Simulation summary

Calculations on Y₄AuSe₃ (Cmmm, No. 65) with r2SCAN (remark: metallic, and in good metals electrons carry most of the heat) yield a K/G of 1.99, a speed of sound (longitudinal) of 4.29 km s⁻¹, a v_t of 2.35 km s⁻¹, a Debye sound velocity v_D of 2.62 km s⁻¹, a Debye temperature (Θ_D) of 268 K and a minimum lattice thermal conductivity of 0.59 W m-1 K-1.
With r2SCAN, we obtain for Y6TcO12 (R-3) an average Y Bader charge of 2.23 e, an average Tc Bader charge of 2.57 e and an average O Bader charge of -1.33 e.
With r2SCAN+rVV10, we obtain for Er₅Bi₃ (Pnma, No. 62) an Er 5d orbital occupancy per atom of 2.2, an occupied Er 5d band centre relative to E_F of -1.97 eV, a Bi 6s orbital occupancy per atom of 1.6, an occupied Bi 6s band centre relative to E_F of -11.58 eV, a Bi 6p orbital occupancy per atom of 3.7 and an occupied Bi 6p band centre relative to E_F of -3.20 eV.
Calculations on Ta₃InC₂ (P6₃/mmc, No. 194) with r2SCAN yield a bare conduction-electron plasma energy E_p of 1.89 eV, a smallest principal Drude plasma energy ħω_p of 1.56 eV, a lowest plasmon energy ħω_pl of 18.89 eV, a solar absorptance of an opaque sample of 43 %, a visible light transmittance of a 10 nm film of 12 % and a width of the hyperbolic frequency range of 0.00 eV.
With HSE06, we obtain for Zr₄Se₅S (C2/m, No. 12) a calculated band gap of 0.00 eV.
With r2SCAN, we obtain for Na₄LiReO₆ (C2/m, No. 12) a non-SOC r2SCAN band gap of 2.58 eV.
Calculations on LiCuHfSe₃ (P2₁/m, No. 11) with r2SCAN yield a volume per atom of 20.8 Å^3/atom.
With r2SCAN+rVV10, we obtain for CH₄O₂N₂ (P2₁2₁2₁, No. 19) a hole mass parallel to the c-axis of 3.1 mₑ, a hole effective mass along a of 3.7 mₑ and a hole mass along the b-axis of 12 mₑ.
Calculations on NbNiRuRh (Pmmm) with r2SCAN yield a volume per atom of 13.7 Å^3/atom.
With r2SCAN, we obtain for SnSiO₃ (P2/c, No. 13) an incompressibility of 44 GPa.
Calculations on CoPt₂ (I4/mmm, No. 139) with r2SCAN yield an absorptive part of the interband relative permittivity at 3 eV of 14 and an absorptive part of the interband relative permittivity at 5 eV of 6.5.
Calculations on TiNiZn₂ (I4/mmm, No. 139) with r2SCAN yield an electric field gradient (EFG) V_zz at titanium nuclei of -2.23 ×10²¹ V/m², an electric field gradient asymmetry η at the titanium nucleus of 0.00, a Ti quadrupolar coupling constant C_Q (absolute value) of 13.3 MHz, a highest Ti NQR frequency of 2.86 MHz, an electric field gradient (EFG) V_zz at nickel nuclei of 1.88 ×10²¹ V/m² and an electric field gradient asymmetry η at the nickel nucleus of 0.00.